DFT results

r²SCAN predicts that N on O's site in a stack of amorphous Al2O3 between W(110) electrodes (1.4 Å from the electrode's outer plane at interface 1, at a site bonded to 1 Al + 3 W, 8.8×10¹³ per cm²) (remark: one site in one model) has a nearest-neighbor distance of the N atom, to Al of 2.05 Å.